crystal & space group & case & theory & remark & result \\
\hline
amorphous In-Ga-Zn oxide (In:Ga:Zn = 2:1:3) & - & O atom (of a hydroxyl; neighbours In at 2.12 Å (which has 4 O), In at 2.32 Å (5 O), In at 2.60 Å (6 O); H at 0.973 Å; 0.97 Å from the defect) at interstitial H (charge +1; as a hydroxyl; nearest metals In at 2.5 Å, In at 2.7 Å, In at 2.8 Å, Zn at 2.9 Å and Zn at 3.1 Å), 1 eV broadening, energy scale calibrated to ZnO's measured peak & LAK with a full core hole on r2SCAN geometries & such values missed their lab check; a learned potential made the glass & rising-edge energy at 0.25 Mb in the O K-edge absorption spectrum 533.09 eV; O K-edge XAS centroid (528–548 eV) 538.82 eV; O K-edge XAS peak position (1st of 2 peaks) 535.0 eV; energy of the 2nd of 2 peaks in the O K-edge XANES 539.3 eV \\
a-InGaZnO (In:Ga:Zn = 3:2:1) & - & Zn atom (with a share of the trapped electrons; neighbours O at 1.94, 2.00 and 2.19 Å; nearest metal Ga at 2.53 Å; 1.48 Å from the defect) at an O vacancy (charge 0; the missing O was bonded to 1 In, 1 Ga and 1 Zn; nearest metals Zn at 1.5 Å, Ga at 1.7 Å, In at 2.5 Å, In at 3.1 Å and Ga at 3.4 Å) & r2SCAN & not checked against measurements; a learned potential made the glass; with the core hole its sign may differ & initial-state Zn 1s core-level binding energy shift relative to the Zn average in the defect-free film 0.99 eV; initial-state contribution to the Zn 1s binding energy shift, referenced to the same atom with no defect present 0.83 eV \\
amorphous Ga$_2$O$_3$ (a-Ga$_2$O$_3$) & - & O atom (neighbours Ga at 1.85 Å (which has 4 O), Ga at 1.92 Å (5 O), Ga at 1.95 Å (5 O)), defect-free quenched configuration #8 & HSE06 ΔSCF on r2SCAN geometries & not checked against measurements; a learned potential made the glass & O 1s binding energy relative to the average for oxygen in the defect-free film -0.18 eV \\
amorphous Si$_{30}$B$_8$O$_{72}$ (borosilicate glass, 4 B : 15 Si) & - & reaction Si-O + NH3 → Si-NH2 + H-O of one molecule with one Si-O bond, attack at the Si of one SiO4 unit, 1.61 Å bond taken as typical, leaving O shared by 2 Si with a bridging angle of 148° & r2SCAN on r2SCAN+rVV10 geometries & the same calculation in r2SCAN+rVV10 missed its lab check on reaction energies; the glass is a bond-switching model & reaction energy ΔE referenced to the isolated molecule and the bare glass, negative if favorable 1.33 eV \\
bulk CoF2 & P42/mnm & etch reaction CoF2(s) + CH4(g) → CoF(CH3)(g) + HF(g) & RPBE//r2SCAN+rVV10 & only r2SCAN+rVV10 has a lab check's verdict; its electronic state is in doubt & energy change of the overall reaction per etched atom 2.87 eV \\
gaseous Ga(acac)3 & - & from the crystal with space group P21/c, 4 formula units per primitive cell, hypothetical packing copied from the Al analogue & rev-vdW-DF2 & - & lowest ω$_{harm}$ 6 1/cm \\
a-InGaZnO (In:Ga:Zn = 3:1:1) & - & O atom (bonded to 3 In and 1 Ga; 2.77 Å from the defect) at an O vacancy with one H 3.6 Å away (charge -1; as H on metal; the missing O was bonded to 2 In and 1 Zn; the metals nearest to the vacant site are In at 1.6 Å, In at 2.1 Å, In at 2.2 Å, Zn at 2.6 Å and Zn at 3.1 Å) & r2SCAN & not checked against measurements; a learned potential made the glass; it may ionize in a larger cell; metals trap two of the electrons, and in HSE06 such forms are almost never as stable as charge +1; without the cell's charged background, about 0.2 eV higher per unit of positive charge; with the core hole its sign may differ & initial-state O 1s core-level binding energy shift relative to the O average in the defect-free film -0.16 eV; initial-state contribution to the O 1s binding energy shift, referenced to the same atom with no defect present -0.01 eV \\
free-standing HfO$_2$ slab (parent phase: cubic Fm-3m, orientation: (111), cation layers: 5) & - & 2 O replaced by NH on each surface per 44 Å² cell & r2SCAN+rVV10 & not checked against measurements; the film left that phase as it relaxed, and what it became depends on the search; sensitive to the arrangement of H & vacuum-level difference ΔE$_{vac}$ between the two sides (absolute value) 0.00 eV \\